Computed values

Compound	Symmetry	Case	Functional	Remark	Result
wurtzite AlN	-	calcium-for-aluminum substitution (Ca_{Al}), spin magnetic moments of 2 and 1 μB in charge states +1 and 0, respectively	hybrid DFT (HSE06)	-	mass-weighted displacement ΔQ between the charge states (+1/0) 1.43 amu^½ Å; largest displacement of an atom between the charge states (+1/0) 0.14 Å
wurtzite GaN	-	potassium-for-gallium substitution (K_{Ga}), spin magnetic moments of 2 and 1 μB in charge states 0 and -1, respectively	DD-r2SCAN	the spin is unsure	mass-weighted displacement ΔQ between the charge states (0/-1) 2.16 amu^½ Å; largest displacement of an atom between the charge states (0/-1) 0.17 Å
monoclinic HfO2	P21/c	fluorine–hydrogen complex (F_{O}–H_{i}), 3-coordinate O site, mean O–Hf bond length 2.08 Å, spin-only moments 0 μB (charge +2) and 1 μB (charge +1)	DFT (r2SCAN)	one charge is never the lowest (negative U); the pair isn't bound at some charges	mass-weighted displacement ΔQ between the charge states (+2/+1) 1.84 amu^½ Å; largest displacement of an atom between the charge states (+2/+1) 0.16 Å
beta-Si3N4	-	titanium-for-silicon substitution (Ti_{Si}), spin magnetic moments of 1 and 2 μB in charge states -1 and -2, respectively	hybrid DFT (HSE06)	-	mass-weighted displacement ΔQ between the charge states (-1/-2) 1.70 amu^½ Å; largest displacement of an atom between the charge states (-1/-2) 0.19 Å
4H-SiC	P63mc	boron interstitial (B_{i}), spin magnetic moments of 1 and 0 μB in charge states +2 and +1, respectively	HISS	-	mass-weighted displacement ΔQ between the charge states (+2/+1) 1.03 amu^½ Å; largest displacement of an atom between the charge states (+2/+1) 0.17 Å
diamond cubic Si	Fd-3m	platinum–sodium complex (Pt_{Si}–Na_{i}), spin magnetic moments of 1 and 0 μB in charge states +2 and +1, respectively	HISS	the spin is unsure; the pair isn't bound at some charges	mass-weighted displacement ΔQ between the charge states (+2/+1) 2.67 amu^½ Å; largest displacement of an atom between the charge states (+2/+1) 0.17 Å
zinc-blende SiGe	-	cadmium-for-silicon substitution (Cd_{Si}), ordered compound, not a random alloy, M_tot(q = 0) = 2 μB, M_tot(q = -1) = 1 μB	DFT (r2SCAN)	the spin is unsure; less sure for a partly filled level	mass-weighted displacement ΔQ between the charge states (0/-1) 0.95 amu^½ Å; largest displacement of an atom between the charge states (0/-1) 0.04 Å
α-quartz SiO2	P3221	Ga on Si's site, net spin 1 μB at charge 0 and 0 μB at charge -1	HISS	-	mass-weighted displacement ΔQ between the charge states (0/-1) 2.79 amu^½ Å; largest displacement of an atom between the charge states (0/-1) 0.23 Å
ZnGaInO4	P2/m	lithium–vacancy complex (Li_{Zn}–Vac_{O}), ordered-cation model, O site with local environment In×3, Zn×1, mean 2.12 Å, N↑ − N↓ equivalent to 1 μB at q = 0 and 0 μB at q = -1	DFT (r2SCAN)	one charge is never the lowest (negative U); one charge would lose its carrier to a band	mass-weighted displacement ΔQ between the charge states (0/-1) 3.53 amu^½ Å; largest displacement of an atom between the charge states (0/-1) 0.18 Å
monoclinic Ga2O3	-	carbon-for-oxygen substitution (C_{O}), at the O site with 3 Ga neighbors (average distance 1.91 Å), spin moment 1 μB in the +3 charge state and 0 μB in the +2 charge state, with the +3 charge state in a metastable structure	DD-r2SCAN	it has rearranged away from the named sites; one charge is never the lowest (negative U)	mass-weighted displacement ΔQ between the charge states (+3/+2) 2.94 amu^½ Å; largest displacement of an atom between the charge states (+3/+2) 0.18 Å
germanium vacancy close to the interface between SiO2 and Si0.75Ge0.25(001) strained to the Si lattice constant	-	0.5 Å into Si0.75Ge0.25 from interface no. 1, site having 1 Ge and 3 Si atoms as bonding partners	hybrid DFT (HSE06)	one site in one model; one charge is only metastable; includes a wider rearrangement of the stack; a lower state of another sort isn't counted; this method missed its lab check; includes rebonding	mass-weighted displacement ΔQ between the charge states (0/-2) 21.4 amu^½ Å
α-Al2O3	R-3c	Fe on Al's site, net spin 4 μB at charge +1 and 5 μB at charge 0, in a metastable form at charge +1	HISS	-	mass-weighted displacement ΔQ between the charge states (+1/0) 1.44 amu^½ Å; largest displacement of an atom between the charge states (+1/0) 0.14 Å